CdTe, Ag_{Cd}–P_{Te} pair, charge -1, C3v symmetry, atom: the defect's P, with 1 Ag and 3 Cd as neighbours; DFT (r2SCAN) (remark: a nearby empty level may soften the modes too much); single-atom spring constant k_max along the stiffest direction with all other atoms clamped: 8.06 eV/Å²; self-force constant along the middle principal axis with the rest of the lattice frozen: 7.62 eV/Å²; minimum principal value of the onsite force-constant tensor Φii (all other atoms clamped): 5.48 eV/Å²
C-type Sc₂O₃, F_{O}–Hᵢ pair, charge -1, C1 symmetry, atom: the defect's H, with 4 Sc and 6 O as neighbours; DFT (r2SCAN); single-atom spring constant k_max along the stiffest direction with all other atoms clamped: 7.20 eV/Å²; self-force constant along the middle principal axis with the rest of the lattice frozen: 5.67 eV/Å²; minimum principal value of the onsite force-constant tensor Φii (all other atoms clamped): 2.90 eV/Å²; decrease in harmonic zero-point energy on replacing hydrogen with deuterium: 63 meV
alpha-quartz SiO2 in P3221, Ga on Si's site next to S on O's site, charge +1, C1 symmetry, atom: the defect's S, with 1 O, 1 Si and 1 Ga as neighbours; DFT (r2SCAN); single-atom spring constant k_max along the stiffest direction with all other atoms clamped: 27.4 eV/Å²; self-force constant along the middle principal axis with the rest of the lattice frozen: 14.6 eV/Å²; minimum principal value of the onsite force-constant tensor Φii (all other atoms clamped): 10.8 eV/Å²
4H-SiC, pair made of P substituting for Si and vanadium substituting for Si, 4H polytype, charge 0, C1 symmetry, atom: the defect's P, with 4 C as neighbours; DFT (r2SCAN); single-atom spring constant k_max along the stiffest direction with all other atoms clamped: 33.0 eV/Å²; self-force constant along the middle principal axis with the rest of the lattice frozen: 29.2 eV/Å²; minimum principal value of the onsite force-constant tensor Φii (all other atoms clamped): 28.6 eV/Å²